Sr2UNiO6 [Fm-3m]
functional: PBEsol
density: 7.082 g/cm³
mean distance to the nearest neighbour: 2.173 Å
lattice constant a: 8.106 Å
mean distance from Sr to its 12 nearest neighbours: 2.866 Å

Ga6N3PAs2 [P31m]
functional: r²SCAN
density: 5.425 g/cm³
mean distance to the nearest neighbour: 2.087 Å
lattice constant a: 6.177 Å
lattice constant c: 5.940 Å
mean distance from Ga to its nearest neighbour: 2.043 Å

Ta11TiSn2Pb2 [C2]
functional: r²SCAN
density: 14.86 g/cm³
mean distance to the nearest neighbour: 2.725 Å
lattice constant a: 12.96 Å
lattice constant b: 7.505 Å
lattice constant c: 7.541 Å
β of the conventional cell: 124.9 °

F<sub>6</sub>HgK<sub>2</sub>Li [Fm-3m]
functional: PBEsol
density: 4.593 g/cm³
mean distance to the nearest neighbour: 2.205 Å
lattice constant a: 8.330 Å
mean distance from K to its 12 nearest neighbours: 2.946 Å

Y$_{2}$Sb$_{4}$O$_{8}$BrCl [I4/mmm]
functional: r²SCAN
density: 5.918 g/cm³
mean distance to the nearest neighbour: 2.330 Å
lattice constant a: 5.343 Å
lattice constant c: 17.85 Å
mean distance from Y to its 8 nearest neighbours: 2.353 Å

Nb$_{5}$Co$_{4}$Ru$_{2}$Pt [Imm2]
functional: r²SCAN
density: 10.55 g/cm³
mean distance to the nearest neighbour: 2.511 Å
lattice constant a: 4.291 Å
lattice constant b: 12.87 Å
lattice constant c: 6.255 Å
mean distance from Ru to its 13 nearest neighbours: 2.805 Å

Ti6Co5Ni3Zn2 [Pm]
functional: PBEsol
density: 7.440 g/cm³
mean distance to the nearest neighbour: 2.459 Å
lattice constant a: 7.137 Å
lattice constant b: 4.108 Å
lattice constant c: 7.181 Å
β of the conventional cell: 109.6 °

NiAg2Cu3Ir [Cm]
functional: r²SCAN
density: 11.63 g/cm³
mean distance to the nearest neighbour: 2.558 Å
lattice constant a: 8.400 Å
lattice constant b: 3.862 Å
lattice constant c: 5.853 Å
β of the conventional cell: 98.72 °

Al$_{2}$SiSe [I-42d]
functional: HSE06
density: 2.862 g/cm³
mean distance to the nearest neighbour: 2.445 Å
lattice constant a: 5.696 Å
lattice constant c: 11.52 Å
mean distance from Se to its 4 nearest neighbours: 2.543 Å

Ra$_{4}$Mg$_{4}$SbP$_{3}$H$_{4}$ [P3m1]
functional: HSE06
density: 5.338 g/cm³
mean distance to the nearest neighbour: 2.282 Å
lattice constant a: 9.074 Å
lattice constant c: 5.322 Å
mean distance from P to its 3 nearest neighbours: 2.606 Å
mean distance from Sb to its 3 nearest neighbours: 2.814 Å

SrAs$_{2}$Se$_{2}$S$_{2}$ [P1]
functional: r²SCAN
density: 3.858 g/cm³
mean distance to the nearest neighbour: 2.395 Å
lattice constant a: 5.713 Å
lattice constant b: 6.072 Å
lattice constant c: 6.242 Å
mean distance from S to its nearest neighbour: 2.245 Å

Hf$_{8}$Ni$_{6}$CuAu [Cm]
functional: r²SCAN
density: 12.75 g/cm³
mean distance to the nearest neighbour: 2.625 Å
lattice constant a: 10.67 Å
lattice constant b: 8.211 Å
lattice constant c: 6.740 Å
β of the conventional cell: 115.8 °

NbMoAs$_{4}$ [P2/m]
functional: r²SCAN
density: 7.687 g/cm³
mean distance to the nearest neighbour: 2.581 Å
lattice constant a: 7.782 Å
lattice constant b: 3.375 Å
lattice constant c: 8.669 Å
β of the conventional cell: 112.0 °

CoSbO$_{4}$ [C2/c]
functional: r²SCAN
density: 5.552 g/cm³
mean distance to the nearest neighbour: 1.863 Å
lattice constant a: 10.31 Å
lattice constant b: 5.239 Å
lattice constant c: 5.420 Å
β of the conventional cell: 91.01 °

VCrRu$_{10}$ [P1]
functional: r²SCAN
density: 11.53 g/cm³
mean distance to the nearest neighbour: 2.610 Å
lattice constant a: 5.029 Å
lattice constant b: 5.397 Å
lattice constant c: 6.865 Å
mean distance from Cr to its 12 nearest neighbours: 2.650 Å

BaY2SeS2 [C2/m]
functional: r²SCAN
density: 5.040 g/cm³
mean distance to the nearest neighbour: 2.866 Å
lattice constant a: 22.05 Å
lattice constant b: 4.080 Å
lattice constant c: 7.088 Å
β of the conventional cell: 108.7 °

RbKMn$_{2}$Cl$_{6}$ [Cmmm]
functional: r²SCAN
density: 2.936 g/cm³
mean distance to the nearest neighbour: 2.680 Å
lattice constant a: 9.922 Å
lattice constant b: 9.994 Å
lattice constant c: 5.101 Å
mean distance from K to its 8 nearest neighbours: 3.402 Å

In$_{3}$GaAl$_{8}$As$_{12}$ [Cm]
functional: r²SCAN
density: 4.389 g/cm³
mean distance to the nearest neighbour: 2.474 Å
lattice constant a: 13.55 Å
lattice constant b: 12.26 Å
lattice constant c: 7.072 Å
β of the conventional cell: 100.1 °

Sr$_{3}$CaIr$_{2}$Au$_{2}$In$_{8}$ [Cm]
functional: r²SCAN
density: 8.477 g/cm³
mean distance to the nearest neighbour: 2.855 Å
lattice constant a: 9.004 Å
lattice constant b: 15.85 Å
lattice constant c: 5.938 Å
β of the conventional cell: 112.4 °

ZnMoO$_{4}$ [C2/c]
functional: PBEsol
density: 5.509 g/cm³
mean distance to the nearest neighbour: 1.831 Å
lattice constant a: 10.85 Å
lattice constant b: 5.773 Å
lattice constant c: 4.821 Å
β of the conventional cell: 115.9 °
measured: ZnMoO4 (P-1): density = 4.34 g/cm³

ordered FeSi$_{0.75}$Ge$_{0.25}$ [Im-3m]
functional: r²SCAN
density: 7.493 g/cm³
mean distance to the nearest neighbour: 2.392 Å
lattice constant a: 5.524 Å
mean distance from Si to its 8 nearest neighbours: 2.392 Å
mean distance from Ge to its 8 nearest neighbours: 2.392 Å

L12 TaRh$_{3}$ [Pm-3m]
functional: PBEsol
density: 14.29 g/cm³
mean distance to the nearest neighbour: 2.720 Å
mean distance from Ta to its 12 nearest neighbours: 2.720 Å

La$_{2}$Pd$_{4}$ZnHg$_{3}$ [C222]
functional: r²SCAN
density: 10.50 g/cm³
mean distance to the nearest neighbour: 2.762 Å
lattice constant a: 5.917 Å
lattice constant b: 12.36 Å
lattice constant c: 5.927 Å
mean distance from Zn to its 8 nearest neighbours: 2.781 Å

Mn3CrGa2 [Amm2]
functional: r²SCAN
density: 8.516 g/cm³
mean distance to the nearest neighbour: 2.406 Å
lattice constant a: 4.004 Å
lattice constant b: 4.005 Å
lattice constant c: 8.665 Å
mean distance from Mn to its 8 nearest neighbours: 2.440 Å